At the GGA-PBEsol level, monoclinic TlRbLi2TeSe [Pm] (2 + 2 superlattice) shows an enthalpy of formation of -0.92 eV per atom.

At the GGA-PBEsol level, LaScAl4 [F-43m] (1 + 1 superlattice) shows an enthalpy of formation of -0.44 eV per atom.

At the HSE level, orthorhombic BeMgCdSSe2 [Pmm2] (1 + 1 superlattice) shows an enthalpy of formation of -0.99 eV per atom.

At the GGA-PBEsol level, tetragonal AuCu2S2 [I4/mmm] shows an enthalpy of formation of -0.07 eV per atom.